{"compound": "gallium vacancy near the interface of Al2O3 with the As-terminated (001) surface of In0.5Ga0.5As", "system": "distance 8.4 Å into In0.5Ga0.5As from interface 2, As-terminated (001) lower face of In0.5Ga0.5As meeting Al2O3, site coordinated by 4 As", "method": "DFT-r2SCAN", "remark": "one site in one model; one charge is only metastable; the defect moves or rebonds away from this site; not converged with the cell's size; the same calculation in HSE06 missed its lab check", "E(+1/0) − E_V, with E_V of In0.5Ga0.5As [eV]": 0.74, "E(+1/-3) − E_V, with E_V of In0.5Ga0.5As [eV]": 0.34}
{"compound": "near-interface V_In in a pseudomorphic In0.5Ga0.5As/InP(001) heterostructure", "system": "2.2 Å inside the In0.5Ga0.5As layer from interface no. 1, 4-fold As coordination", "method": "DFT-r2SCAN", "remark": "one site in one model; one charge is only metastable; a nearby site is lower; a lower state of another sort isn't counted; the defect moves or rebonds away from this site; the same calculation in HSE06 missed its lab check", "E(+1/-3) − E_V, with E_V of In0.5Ga0.5As [eV]": 0.31}